Calculated properties

We ran r2SCAN+rVV10 on La6BiAs2Se3 (#12) and found that its states at the Fermi level is 0.40 per eV per atom.
When Nb2CoPt (#123) is calculated with r2SCAN, the states at the Fermi level is 0.78 per eV per atom.
When tungsten aluminum boride MAB phase is calculated with r2SCAN, the states at the Fermi level is 0.19 per eV per atom.
When LaPtCuSi2 (#119) is calculated with r2SCAN, the states at the Fermi level is 0.37 per eV per atom.
We ran r2SCAN on Pd9Pt2Bi (#123) and found that its states at the Fermi level is 1.00 per eV per atom.
When LaThN2 (#166) is calculated with r2SCAN, the states at the Fermi level is 0.33 per eV per atom.
When VOI2 (#71) is calculated with r2SCAN+U+rVV10, the states at the Fermi level is 0.089 per eV per atom.
We ran r2SCAN on Ca11Mg9Zn4 (#65) and found that its states at the Fermi level is 0.81 per eV per atom.